Calculated properties

When Zr2Nb4Mn12Ga9C9 [C2/m] is calculated with GGA-PBEsol, the volume is 11.4 Å^3/atom.

We ran r²SCAN on the (0001) surface of Be2C [P6_3mc] and found that its surface energy per unit area is 0.50 J/m².

When CuNiO2 [C2/m] is calculated with HSE06 fit to orders, Monte Carlo (remark: classical, and 511 K with the quantum factor), the antiferromagnetic ordering temperature T_N by HSE06 total-energy mapping is 206 K.

When Ba2SnO3 [P-3m1] is calculated with r²SCAN, the ρ is 5.76 g/cc and the atomization energy per atom is 5.02 eV/atom.

When In6As10O23 [Cm] is calculated with r2SCAN+rVV10, the total magnetic moment per atom is 0.00 Bohr magnetons per atom.

When RbKBa3Fe4WO13 [P6_3mc] is calculated with r²SCAN, the ρ is 5.47 g/cc and the atomization energy per atom is 5.38 eV/atom.

We ran r2SCAN+U on Cu3ScO6 [Cmmm] (remark: not an altermagnet) and found that its maximum spin polarization of the current over all directions is 0.00 %, its maximum altermagnetic splitting ΔE_max is 0.00 eV and its average AM spin splitting is 0.000 eV.

When FeSc2Te4 [P2/m] is calculated with r2SCAN+rVV10, the volume is 27.6 Å^3/atom.

When AlCr2TiN4 [P4/mmm] is calculated with r²SCAN, the total magnetic moment per atom is 0.00 Bohr magnetons per atom.

We ran r2SCAN+rVV10 on VPt2Sb3 [R-3c] and found that its ρ is 10.78 g/cc, its E_hull (compound itself excluded from the hull) is 188 meV atom⁻¹, its atomization energy per atom is 4.61 eV/atom and its DOS(E_F) is 0.45 per eV per atom.

When LiSr2HgSnBi [P3m1] is calculated with HSE06 with spin-orbit coupling, the HSE06 band gap including spin–orbit coupling is 0.00 eV.

When Co2Mn3SiO10(OH)2 [Pm] is calculated with r2SCAN+rVV10, the highest magnetic moment on any atom is 2.41 Bohr magnetons, the μ_0M_s is 0.00 T and the ferromagnetic stabilization energy relative to the lowest competing magnetic order is -35 meV per magnetic atom.

When the (100) surface of NaFeO2 [Pna2_1] is calculated with r²SCAN, the ionisation energy is 4.33 eV.

When Sr2Mo2O5 [Pbam] is calculated with r²SCAN, the ρ is 5.42 g/cc, the E_hull (compound itself excluded from the hull) is 196 meV atom⁻¹, the atomization energy per atom is 5.57 eV/atom and the DOS(E_F) is 0.11 per eV per atom.

When CoFeO3 [R-3] is calculated with r²SCAN, the highest magnetic moment on any atom is 3.71 Bohr magnetons, the μ_0M_s is 0.00 T and the ferromagnetic stabilization energy relative to the lowest competing magnetic order is -68 meV per magnetic atom.

When YFe2GeC [Cmcm] is calculated with r²SCAN, the highest magnetic moment on any atom is 1.99 Bohr magnetons, the μ_0M_s is 0.00 T, the absolute value of the spin polarization at E_F is 0.00 % and the ferromagnetic stabilization energy relative to the lowest competing magnetic order is -183 meV per magnetic atom.

We ran r²SCAN on Mg5B2 [P-6m2] and found that its volume is 16.8 Å^3/atom.

When Li2FeF4 [Pmmm] is calculated with r2SCAN+U, the total magnetic moment per atom is 0.00 Bohr magnetons per atom.

We ran r²SCAN on LaTiVO6 [P-1] and found that its calculated E_gap is 3.00 eV.

We ran r2SCAN+rVV10 on Sc2Sn2O5 [P2/c] and found that its volume is 15.7 Å^3/atom.

When CaMg2Pd [Cmcm] is calculated with r²SCAN, the bulk modulus B_0 is 46 GPa.

We ran r²SCAN on Ca3Sn3O4 [P-3m1] and found that its calculated E_gap is 0.00 eV.

We ran r²SCAN on BaPd2S4 [P2_1/m] and found that its energy liberated on incorporation of O2 is 4.81 eV per molecule and its O2 uptake by weight in the first reaction step is 13.4 %.

When Mg3Zn2O5 [Cmcm] is calculated with r²SCAN, the calculated min. direct gap is 4.11 eV.

When Ba4TiAs4 [P-43n] is calculated with r²SCAN, the total magnetic moment per atom is 0.00 Bohr magnetons per atom.

We ran r2SCAN+U+rVV10 on PbTiO2 [C2/m] and found that its ρ is 7.27 g/cc, its E_hull (compound itself excluded from the hull) is 50 meV atom⁻¹ and its DOS(E_F) is 0.18 per eV per atom.

We ran r²SCAN on V12Fe5B2 [Cmmm] and found that its total magnetic moment per atom is 0.08 Bohr magnetons per atom.

We ran r²SCAN on Ti4Fe3Cu [Im-3m] and found that its total magnetic moment per atom is 0.05 Bohr magnetons per atom.

We ran r²SCAN on TiCu5 [F-43m] and found that its volume is 12.5 Å^3/atom.

We ran r2SCAN+DMFT at 600 K with a fixed double counting on Zr3Co5Ni16 [P-43m] (double counting: fixed, bands: r2scan, kelvin: 600) and found that its spectral weight on magnetic ions normalised to the total at the poorer edge of the DMFT energy gap, assigned 0 if there is no gap or a broad band sets it is 0.00 % and its mean persistent Co moment (DMFT) is 1.34 Bohr magnetons.

We ran r²SCAN on Ir6Ge [Pmc2_1] and found that its total magnetic moment per atom is 0.00 Bohr magnetons per atom.

When NiCoS4 [P21/c] (j: 0.1, double counting: fixed, bands: r2scan, kelvin: 600) is calculated with r2SCAN+DMFT at 600 K with J = 0.1 eV and a fixed double counting, paramagnetic, the paramagnetic DMFT band gap is 0.0 eV and the maximum persistent local moment μ_loc (one Cartesian component, paramagnetic DMFT) is 0.50 Bohr magnetons.